{"compound": "Sb2Te3", "system": "recoil event initiated on the antimony sublattice, tetradymite structure, primary knock-on atom coordinated by 6 Te, 140-atom simulation cell at 0 K with the r2SCAN+rVV10 lattice, Miller-Bravais recoil direction [-0.84 1 -0.16 -0.28], 14° from the nearest bond direction, straight-line path passing 0.8 Å from the Te atom 3.1 Å ahead, single 10.9 eV recoil event", "method": "r²SCAN", "remark": "not checked against measurements", "potential energy over the perfect crystal's (at the trajectory's highest frame) [eV]": 6.88}
{"compound": "H-terminated Ge(111) (one H per top Ge) with 2.4 O per nm² adsorbed", "system": "cell area 1.25 nm²", "method": "r2SCAN+rVV10", "remark": "this method missed its lab check on level shifts", "shift of the vacuum level from the unmodified surface (against the potential deep in the slab) [eV]": 0.20}
{"compound": "β-Ga2O3", "system": "Be on the Ga site, charge 0, spin 1/2, on the Ga site with 4 O at a mean 1.84 Å, about Cs symmetry, nucleus: O with 1 Be at 1.98 Å and 2 Ga at 2.09 Å, with the most spin", "method": "r2SCAN on HSE06 geometries", "quadrupole coupling eQVzz/h of ¹⁷O [MHz]": -12.7, "net spin on the atom (in its Voronoi cell) [electrons]": 0.845}
{"compound": "reaction Rh(EtCp)(cod)* → Rh(EtCp)* + cod* on Rh(211) precovered with 1.1 (EtCp) per nm²", "system": "1.78 nm² cell, cod: 1,5-cyclooctadiene", "method": "rev-vdW-DF2", "remark": "this method missed its lab check on clean surfaces' barriers; DFT didn't follow the whole path", "energy of the transition state relative to the gas-phase reactant [eV]": -2.49}
{"compound": "cobalt replacing nickel at a Σ5 (210)[001] symmetrical tilt boundary in CsCl-structured NiAl", "system": "5.45 solutes per nm² of boundary", "method": "r²SCAN", "remark": "the solute's site lies off the boundary plane; the functionals differ on the solute's moment", "magnetic moment of the Co solute [μB]": 0.83}
{"compound": "clean, distorted cubic TaN(100) surface", "system": "surface Ta atom (bonded to 5 N, and to 2 C of the adsorbate; 0.6 Å below the adsorbate-free surface's top heavy atom) beside intact adsorbed thiophene, coverage = 0.65/nm2", "method": "RPBE ΔSCF on r2SCAN+rVV10 geometries", "remark": "its lab check passed, but had no case like this; the thin slab distorts; the surface is metastable, as it has a lower form; the slab is probably too thin, so it may be 0.4 eV off; its calibration, in a metal, may not carry over", "core-level Ta 4f7/2 binding energy (from the Fermi level, calibrated to one measured line) [eV]": 23.80}
{"compound": "ferroelectric LiNbO3", "system": "Fe on the Nb site", "method": "r²SCAN", "local moment on the Fe atom (charge +3, in its PAW sphere) [μB]": 2.19, "local moment on the Fe atom (charge 0, in its PAW sphere) [μB]": 2.38, "local moment on the Fe atom (charge -2, in its PAW sphere) [μB]": 4.07, "local moment on the Fe atom (charge -3, in its PAW sphere) [μB]": 3.69}
{"compound": "diamond (C)", "system": "B–O defect pair (B_C–O_C), charge -2, spin 1/2, about C1 symmetry, nucleus: C with 4 C at 1.53 to 1.55 Å, 2.33 Å from the atom with the most spin, the higher in isotropic coupling's size of 2 such", "method": "PBEsol on HSE06 geometries", "isotropic ¹³C hyperfine coupling a [MHz]": 38.2, "axial ¹³C hyperfine coupling b (A∥ = a + 2b) [MHz]": 2.84, "net spin on the atom (in its Voronoi cell) [electrons]": 0.029}
{"compound": "ordered Hf0.5Zr0.5O2", "space_group": "Pc, #7", "system": "F–F defect pair (F_O–F_O), polar orthorhombic phase, Hf and Zr in alternate (001) planes, charge -1, spin 1/2, on the O site with 1 Hf and 2 Zr at a mean 2.11 Å and the O site with 1 Hf and 2 Zr at a mean 2.11 Å, about C1 symmetry, nucleus: Hf with 7 O at 2.04 to 2.26 Å, 5.79 Å from the atom with the most spin", "method": "DD-PBE0 on HSE06 geometries", "remark": "this charge is never the stable one", "net spin on the atom (in its Voronoi cell) [electrons]": 0.006}
{"compound": "monoclinic HfO2", "system": "In–Si defect pair (In_Hf–Si_Hf), charge 0, spin 1/2, about C1 symmetry, nucleus: Hf with 7 O at 2.03 to 2.25 Å, 2.22 Å from the atom with the most spin", "method": "HSE06", "remark": "a lower, rearranged state exists; the isotropic part lacks core polarization", "principal ¹⁷⁷Hf hyperfine value (smallest in size) [MHz]": -20.5, "principal ¹⁷⁷Hf hyperfine value (middle in size) [MHz]": -21.9, "principal ¹⁷⁷Hf hyperfine value (largest in size) [MHz]": -23.2}
{"compound": "4H-CSi", "space_group": "P63mc, #186", "system": "N–N defect pair (N_C–N_i), most favourable atomic arrangement for each defect charge", "method": "HSE06", "remark": "its two charges lie on unlike sites or axes; not checked against measurements", "transition level above valence band (+1/0) [eV]": 0.76, "pressure coefficient of the transition level's height above the valence band (+1/0) [meV/GPa]": 5, "pressure coefficient of the transition level's depth below the conduction band (+1/0) [meV/GPa]": -3}
{"compound": "clean TiN(100)", "system": "surface N atom (bonded to 5 Ti, and to Si of the adsorbate; 0.2 Å above the adsorbate-free surface's top heavy atom) beside the adsorbed product of the step Si2H6 → SiH3* + SiH3*, coverage = 0.86/nm2", "method": "r2SCAN on r2SCAN+rVV10 geometries", "remark": "the product may have lower forms", "Bader charge of N (ground state) [e]": -2.11, "Bader charge of N (with the core hole, counting its charge) [e]": -1.68}